Within r2SCAN with half a core hole, an O atom (neighbours Ga at 1.86 Å (which has 4 O), Ga at 1.88 Å (4 O), Zn at 2.04 Å (4 O); 3.5 Å from the defect) at an O vacancy (charge 0; the missing O was bonded to 2 Ga and 1 Zn; nearest metals Ga at 1.2 Å, Ga at 1.7 Å, Zn at 2.7 Å, Ga at 3.1 Å and Zn at 3.3 Å) in a-GaZnO (Ga:Zn = 1:1) (remark: such values missed their lab check; a learned potential made the glass) is found to have an O K-edge XAS onset shift vs. the same atom in the defect-free structure of -0.70 eV and an O K-edge NEXAFS centroid shift referenced to the same atom without the defect of -0.11 eV. Within r2SCAN with half a core hole, an O atom (neighbours Ga at 1.91 Å (which has 4 O), In at 2.25 Å (5 O), In at 2.26 Å (5 O), In at 2.53 Å (6 O); 3.18 Å from the defect) at an O vacancy (charge +2; the missing O was bonded to 2 In and 2 Ga; nearest metals Ga at 2.3 Å, In at 2.3 Å, Ga at 2.4 Å, In at 2.6 Å and Ga at 3.4 Å) in a-InGaO (In:Ga = 3:1) (remark: such values missed their lab check; a learned potential made the glass; includes a lasting rearrangement of the glass) is found to have an O K-edge XAS onset shift vs. the same atom in the defect-free structure of 0.53 eV and an O K-edge NEXAFS centroid shift referenced to the same atom without the defect of -0.18 eV. An O atom (of a hydroxyl; neighbours Zn at 2.03 Å (which has 4 O), In at 2.22 Å (5 O), Ga at 2.27 Å (5 O); H at 0.975 Å; 0.98 Å from the defect) at interstitial H (charge +1; as a hydroxyl; nearest metals Zn at 2.2 Å, Zn at 2.4 Å, In at 2.6 Å, Zn at 2.6 Å and Ga at 2.9 Å) in amorphous In-Ga-Zn oxide (In:Ga:Zn = 1:3:2) was studied in LAK with a full core hole on r2SCAN geometries (remark: such values missed their lab check; a learned potential made the glass), where its O K-edge XAS onset shift vs. the same atom in the defect-free structure equals 1.35 eV and its O K-edge NEXAFS centroid shift referenced to the same atom without the defect equals 0.64 eV. Within r2SCAN with half a core hole, an O atom (neighbours In at 2.13 Å (which has 4 O), In at 2.13 Å (5 O), Zn at 2.17 Å (4 O), In at 2.27 Å (5 O); 2.28 Å from the defect) at an O vacancy (charge +2; the missing O was bonded to 3 In and 1 Ga; nearest metals In at 2.4 Å, In at 2.6 Å, Ga at 2.7 Å, In at 3.0 Å and Zn at 3.6 Å) in amorphous InGaZnO4 of low density (4.75 g/cm³) (remark: such values missed their lab check; a learned potential made the glass; the structure isn't a minimum in HSE06; includes a lasting rearrangement of the glass) is found to have an O K-edge XAS onset shift vs. the same atom in the defect-free structure of -0.31 eV and an O K-edge NEXAFS centroid shift referenced to the same atom without the defect of -0.45 eV. Within r2SCAN with a full core hole, an O atom (neighbours Ga at 1.88 Å (which has 5 O), Zn at 2.02 Å (5 O), In at 2.21 Å (6 O), In at 2.38 Å (4 O); 3.44 Å from the defect) at an O vacancy (charge 0; the missing O was bonded to 1 In, 1 Ga and 2 Zn; nearest metals Zn at 1.7 Å, In at 1.7 Å, Ga at 2.0 Å, Zn at 2.4 Å and Zn at 3.5 Å) in amorphous mixed oxide of indium, gallium and zinc in the atomic proportions 2:1:3 (remark: such values missed their lab check; a learned potential made the glass; it may ionize in a larger cell; includes a lasting rearrangement of the glass) is found to have an O K-edge XAS onset shift vs. the same atom in the defect-free structure of -0.49 eV and an O K-edge NEXAFS centroid shift referenced to the same atom without the defect of -0.07 eV. Within LAK with a full core hole on r2SCAN geometries, an O atom (neighbours Zn at 2.00 Å (which has 4 O), In at 2.12 Å (5 O), In at 2.17 Å (5 O), In at 2.42 Å (6 O); 2.68 Å from the defect) at an O vacancy (charge +2; the missing O was bonded to 2 In and 2 Zn; nearest metals Zn at 2.2 Å, Zn at 2.7 Å, In at 2.8 Å, In at 3.0 Å and Zn at 3.1 Å) in a-InZnO (In:Zn = 1:2) (remark: such values missed their lab check; a learned potential made the glass) is found to have an O K-edge XAS onset shift vs. the same atom in the defect-free structure of 0.00 eV and an O K-edge NEXAFS centroid shift referenced to the same atom without the defect of 0.08 eV. An O atom (of a hydroxyl; neighbours Ga at 1.87 Å (which has 5 O), Ga at 1.98 Å (5 O); H at 0.980 Å; 0.98 Å from the defect) at interstitial H (charge +1; as a hydroxyl; nearest metals Ga at 2.4 Å, Zn at 2.5 Å, Ga at 2.6 Å, Ga at 3.0 Å and Ga at 3.1 Å) in a-GaZnO (Ga:Zn = 2:1) was studied in LAK with a full core hole on r2SCAN geometries (remark: such values missed their lab check; a learned potential made the glass), where its O K-edge XAS onset shift vs. the same atom in the defect-free structure equals 1.89 eV and its O K-edge NEXAFS centroid shift referenced to the same atom without the defect equals 1.02 eV. An O atom (neighbours Ga at 2.04 Å (which has 5 O), In at 2.14 Å (5 O), In at 2.26 Å (6 O), In at 2.26 Å (5 O); 2.24 Å from the defect) at an O vacancy (charge +2; the missing O was bonded to 3 In and 1 Ga; nearest metals In at 2.3 Å, In at 2.3 Å, Ga at 2.5 Å, In at 2.9 Å and Ga at 3.6 Å) in a-InGaO (In:Ga = 1:2) was studied in r2SCAN with half a core hole (remark: such values missed their lab check; a learned potential made the glass; includes a lasting rearrangement of the glass), where its O K-edge XAS onset shift vs. the same atom in the defect-free structure equals -0.02 eV and its O K-edge NEXAFS centroid shift referenced to the same atom without the defect equals -0.69 eV. Within r2SCAN with a full core hole, an O atom (neighbours Ga at 1.89 Å (which has 3 O), Ga at 1.89 Å (5 O), Zn at 1.96 Å (4 O); 3.18 Å from the defect) at an O vacancy (charge 0; the missing O was bonded to 2 Ga and 1 Zn; nearest metals Zn at 1.5 Å, Ga at 1.9 Å, Ga at 2.4 Å, Ga at 2.9 Å and Zn at 3.2 Å) in amorphous Ga-Zn oxide (Ga:Zn = 1:2) (remark: such values missed their lab check; a learned potential made the glass; includes a lasting rearrangement of the glass) is found to have an O K-edge XAS onset shift vs. the same atom in the defect-free structure of -0.61 eV and an O K-edge NEXAFS centroid shift referenced to the same atom without the defect of 0.12 eV. An O atom (neighbours Zn at 2.03 Å (which has 4 O), In at 2.18 Å (4 O), In at 2.42 Å (5 O), In at 2.42 Å (6 O); 2.07 Å from the defect) at an O vacancy (charge +2; the missing O was bonded to 1 In and 2 Zn; nearest metals Zn at 2.0 Å, Zn at 2.1 Å, In at 2.2 Å, Zn at 3.4 Å and Zn at 3.6 Å) in a-InZnO (In:Zn = 1:1) was studied in r2SCAN with half a core hole (remark: such values missed their lab check; a learned potential made the glass), where its O K-edge XAS onset shift vs. the same atom in the defect-free structure equals -1.11 eV and its O K-edge NEXAFS centroid shift referenced to the same atom without the defect equals -0.91 eV. An O atom (of a hydroxyl; neighbours Ga at 2.10 Å (which has 6 O), In at 2.13 Å (6 O), In at 2.33 Å (5 O); H at 0.980 Å; 0.98 Å from the defect) at interstitial H (charge +1; as a hydroxyl; nearest metals Ga at 2.3 Å, In at 2.4 Å, Ga at 2.5 Å, In at 2.7 Å and Ga at 2.8 Å) in a-InGaO (In:Ga = 1:5) was studied in LAK with a full core hole on r2SCAN geometries (remark: such values missed their lab check; a learned potential made the glass), where its O K-edge XAS onset shift vs. the same atom in the defect-free structure equals 2.34 eV and its O K-edge NEXAFS centroid shift referenced to the same atom without the defect equals 0.92 eV. An O atom (of a hydroxyl; neighbours Zn at 1.99 Å (which has 4 O), In at 2.15 Å (6 O); H at 0.986 Å; 0.99 Å from the defect) at interstitial H (charge +1; as a hydroxyl; nearest metals Zn at 2.3 Å, Zn at 2.5 Å, In at 2.7 Å, Ga at 2.9 Å and Ga at 3.0 Å) in amorphous mixed oxide of indium, gallium and zinc in the atomic proportions 2:2:1 was studied in LAK with a full core hole on r2SCAN geometries (remark: such values missed their lab check; a learned potential made the glass; includes a lasting rearrangement of the glass), where its O K-edge XAS onset shift vs. the same atom in the defect-free structure equals 1.34 eV and its O K-edge NEXAFS centroid shift referenced to the same atom without the defect equals 1.09 eV. Within LAK with a full core hole on r2SCAN geometries, an O atom (neighbours Ga at 1.83 Å (which has 4 O), Ga at 1.91 Å (4 O), Zn at 2.00 Å (5 O); 2.59 Å from the defect) at an O vacancy (charge 0; the missing O was bonded to 3 Ga; nearest metals Ga at 1.5 Å, Ga at 1.8 Å, Ga at 2.4 Å, Zn at 3.2 Å and Ga at 3.5 Å) in a-GaZnO (Ga:Zn = 5:1) (remark: such values missed their lab check; a learned potential made the glass) is found to have an O K-edge XAS onset shift vs. the same atom in the defect-free structure of 0.07 eV and an O K-edge NEXAFS centroid shift referenced to the same atom without the defect of -0.32 eV. Within r2SCAN with a full core hole, an O atom (neighbours In at 2.06 Å (which has 5 O), In at 2.08 Å (5 O), In at 2.08 Å (5 O); 2.52 Å from the defect) at an O vacancy (charge +2; the missing O was bonded to 4 In; nearest metals In at 2.4 Å, In at 2.4 Å, In at 2.4 Å, In at 2.5 Å and In at 3.1 Å) in In2O3 (amorphous) (remark: such values missed their lab check; a learned potential made the glass) is found to have an O K-edge XAS onset shift vs. the same atom in the defect-free structure of -0.25 eV and an O K-edge NEXAFS centroid shift referenced to the same atom without the defect of 0.31 eV. Within LAK with a full core hole on r2SCAN geometries, an O atom (neighbours Ga at 1.82 Å (which has 4 O), Ga at 1.93 Å (5 O), In at 2.19 Å (5 O), Zn at 2.31 Å (5 O); 2.58 Å from the defect) at an O vacancy (charge +2; the missing O was bonded to 2 In, 1 Ga and 1 Zn; nearest metals In at 2.3 Å, Zn at 2.3 Å, In at 2.9 Å, Ga at 2.9 Å and Ga at 3.4 Å) in amorphous In-Ga-Zn oxide (In:Ga:Zn = 2:3:1) (remark: such values missed their lab check; a learned potential made the glass) is found to have an O K-edge XAS onset shift vs. the same atom in the defect-free structure of -0.09 eV and an O K-edge NEXAFS centroid shift referenced to the same atom without the defect of 0.09 eV. An O atom (neighbours Zn at 1.84 Å (which has 3 O), Zn at 1.96 Å (4 O), Zn at 1.99 Å (3 O), Zn at 2.03 Å (4 O); 1.88 Å from the defect) at an O vacancy (charge 0; the missing O was bonded to 1 In and 4 Zn; nearest metals Zn at 1.7 Å, Zn at 1.7 Å, In at 2.3 Å, Zn at 2.3 Å and Zn at 2.4 Å) in a-InZnO (In:Zn = 1:5) was studied in r2SCAN with a full core hole (remark: such values missed their lab check; a learned potential made the glass; it may ionize in a larger cell), where its O K-edge XAS onset shift vs. the same atom in the defect-free structure equals -0.22 eV and its O K-edge NEXAFS centroid shift referenced to the same atom without the defect equals 0.30 eV. Within r2SCAN with half a core hole, an O atom (neighbours In at 2.05 Å (which has 4 O), Zn at 2.08 Å (5 O), In at 2.20 Å (6 O), In at 2.26 Å (6 O); 1.77 Å from the defect) at an O vacancy (charge +2; the missing O was bonded to 4 In; nearest metals In at 2.0 Å, In at 2.2 Å, In at 2.3 Å, In at 2.3 Å and Ga at 3.4 Å) in amorphous mixed oxide of indium, gallium and zinc in the atomic proportions 10:1:1 (remark: such values missed their lab check; a learned potential made the glass) is found to have an O K-edge XAS onset shift vs. the same atom in the defect-free structure of -0.28 eV and an O K-edge NEXAFS centroid shift referenced to the same atom without the defect of -0.27 eV. Within r2SCAN with half a core hole, an O atom (neighbours Ga at 1.82 Å (which has 4 O), Zn at 1.93 Å (4 O), Ga at 1.93 Å (4 O); 2.91 Å from the defect) at an O vacancy (charge 0; the missing O was bonded to 2 In and 1 Ga; nearest metals Ga at 1.5 Å, In at 1.7 Å, In at 2.2 Å, Ga at 3.3 Å and Ga at 3.5 Å) in amorphous mixed oxide of indium, gallium and zinc in the atomic proportions 1:1:2 (remark: such values missed their lab check; a learned potential made the glass) is found to have an O K-edge XAS onset shift vs. the same atom in the defect-free structure of -0.62 eV and an O K-edge NEXAFS centroid shift referenced to the same atom without the defect of 0.13 eV. Within r2SCAN with half a core hole, an O atom (of a hydroxyl; neighbours Ga at 2.03 Å (which has 5 O), Ga at 2.10 Å (5 O), In at 2.31 Å (6 O); H at 0.971 Å; 0.97 Å from the defect) at interstitial H (charge +1; as a hydroxyl; nearest metals Ga at 2.5 Å, In at 2.6 Å, Ga at 2.6 Å, Ga at 2.7 Å and In at 2.8 Å) in a-InGaO (In:Ga = 1:1) (remark: such values missed their lab check; a learned potential made the glass; includes a lasting rearrangement of the glass) is found to have an O K-edge XAS onset shift vs. the same atom in the defect-free structure of 1.20 eV and an O K-edge NEXAFS centroid shift referenced to the same atom without the defect of 1.15 eV. An O atom (neighbours Ga at 1.91 Å (which has 3 O), Zn at 2.00 Å (4 O), Zn at 2.00 Å (4 O), Zn at 2.17 Å (4 O); 2.48 Å from the defect) at an O vacancy (charge 0; the missing O was bonded to 1 Ga and 3 Zn; nearest metals Ga at 1.4 Å, Zn at 1.7 Å, Zn at 2.0 Å, Zn at 2.3 Å and Zn at 3.4 Å) in a-GaZnO (Ga:Zn = 1:5) was studied in r2SCAN with half a core hole (remark: such values missed their lab check; a learned potential made the glass), where its O K-edge XAS onset shift vs. the same atom in the defect-free structure equals -0.41 eV and its O K-edge NEXAFS centroid shift referenced to the same atom without the defect equals -0.43 eV. Within r2SCAN with half a core hole, an O atom (neighbours Zn at 1.96 Å (which has 4 O), Zn at 2.02 Å (4 O), Zn at 2.08 Å (3 O), In at 2.26 Å (6 O); 2.35 Å from the defect) at an O vacancy (charge 0; the missing O was bonded to 4 Zn; nearest metals Zn at 1.6 Å, Zn at 1.6 Å, Zn at 1.7 Å, Zn at 2.1 Å and Ga at 3.5 Å) in amorphous In-Ga-Zn oxide (In:Ga:Zn = 5:1:6) (remark: such values missed their lab check; a learned potential made the glass) is found to have an O K-edge XAS onset shift vs. the same atom in the defect-free structure of 0.00 eV and an O K-edge NEXAFS centroid shift referenced to the same atom without the defect of -0.05 eV. An O atom (neighbours Zn at 1.94 Å (which has 3 O), Ga at 1.94 Å (4 O), Ga at 1.97 Å (4 O), Zn at 2.37 Å (4 O); 2.0 Å from the defect) at an O vacancy (charge +2; the missing O was bonded to 2 Ga and 1 Zn; nearest metals Ga at 1.6 Å, Ga at 2.0 Å, Zn at 2.4 Å, Ga at 3.3 Å and Zn at 3.3 Å) in amorphous mixed oxide of indium, gallium and zinc in the atomic proportions 1:3:6 was studied in r2SCAN with half a core hole (remark: such values missed their lab check; a learned potential made the glass; includes a lasting rearrangement of the glass), where its O K-edge XAS onset shift vs. the same atom in the defect-free structure equals 0.00 eV and its O K-edge NEXAFS centroid shift referenced to the same atom without the defect equals -0.76 eV. An O atom (neighbours Zn at 2.03 Å (which has 4 O), In at 2.15 Å (5 O), In at 2.28 Å (5 O), In at 2.32 Å (5 O); 2.6 Å from the defect) at an O vacancy (charge +2; the missing O was bonded to 4 In and 1 Zn; nearest metals Zn at 2.2 Å, In at 2.5 Å, In at 2.6 Å, In at 2.7 Å and In at 2.8 Å) in a-InZnO (In:Zn = 5:1) was studied in LAK with a full core hole on r2SCAN geometries (remark: such values missed their lab check; a learned potential made the glass), where its O K-edge XAS onset shift vs. the same atom in the defect-free structure equals -0.21 eV and its O K-edge NEXAFS centroid shift referenced to the same atom without the defect equals 0.04 eV. Within LAK with a full core hole on r2SCAN geometries, an O atom (neighbours Ga at 1.97 Å (which has 4 O), Ga at 2.10 Å (5 O), In at 2.12 Å (6 O), In at 2.23 Å (7 O); 1.89 Å from the defect) at an O vacancy (charge +2; the missing O was bonded to 2 In and 1 Ga; nearest metals Ga at 2.0 Å, In at 2.3 Å, In at 2.5 Å, Ga at 2.7 Å and In at 3.0 Å) in a-InGaO (In:Ga = 2:1) (remark: such values missed their lab check; a learned potential made the glass) is found to have an O K-edge XAS onset shift vs. the same atom in the defect-free structure of 0.69 eV and an O K-edge NEXAFS centroid shift referenced to the same atom without the defect of -0.83 eV.